Simulation summary

Task: estimate the HSE06 hybrid DFT result for interstitial H at the Σ9 (221)[1-10] symmetric tilt grain boundary in diamond-cubic Si (charge 0, one solute atom per 1.33 nm²) (remark: not checked against measurements).
Answer: minimum segregation energy over all sites, relative to an interstitial site in bulk Si (negative if bound) -0.25 eV